Calculations on Al(CH3)2F* dissociation to Al(CH3)F* + CH3* on Ni2Al3(10-11)-Al with rev-vdW-DF2 yield an aluminum-carbon distance in the activated complex (bond being broken) of 2.62 Å, a ν‡ (magnitude of the imaginary frequency, fixed slab) of 102 1/cm, a total net Bader charge of the adsorbed species in the TS geometry of -1.13 e and a ZPE difference between transition state and initial state of -0.01 eV.

With rev-vdW-DF2, we obtain for the reaction Al(C2H5)I* → AlI* + C2H5* on Al/Cu-terminated θ-CuAl2(101) an aluminum-carbon distance in the activated complex (bond being broken) of 2.45 Å, a ν‡ (magnitude of the imaginary frequency, fixed slab) of 86 1/cm, a total net Bader charge of the adsorbed species in the TS geometry of -0.31 e and a ZPE difference between transition state and initial state of -0.03 eV.